| Formula | Space group | Functional | Cell volume per atom [Å^3/atom] |
|---|---|---|---|
| Ge3Si3N8 | P-6 | DFT-r2SCAN | 11.3 |
| orthorhombic TiZrGe2Si2 | F222 | DFT-PBEsol | 15.9 |
| Li4CuAg3S4 | I-42m | DFT-r2SCAN | 17.1 |
| orthorhombic AlGaIn2Sb3As | Amm2 | DFT-PBEsol | 30.0 |
| cubic Pb4Te3Se | Pm-3m | rev-vdW-DF2 | 33.4 |
| Nb2CN | P4/mmm | PET-OMat-S (machine-learned potential) | 11.2 |
| CuAu-ordered Ga2AsP | - | DFT-PBEsol | 21.3 |
| orthorhombic Pd3K2Te4 | Fddd | MACE-MPA-0 (machine-learned potential) | 30.6 |